DFT results

Compound, System, Method, Remark, Smallest pseudocubic lattice constant [Å], Intermediate pseudocubic lattice constant [Å], Length of the longest pseudocubic cell edge [Å]
polar orthorhombic (Pca21) HfO2 with Ce on 6.25% of the cation sites, "clamped to the polar phase's (111) plane at 0% biaxial strain, in its own lowest orientation, one quasi-random Hf30Ce2O64 cell", PBEsol, not checked against measurements, 5.050, 5.074, 5.244
m-phase HfO₂ (P21/c) with a tin content of 18.8% of all cations, "fully relaxed, single Hf₂₆Sn₆O₆₄ SQS", HSE06, not checked against measurements, 5.119, 5.131, 5.359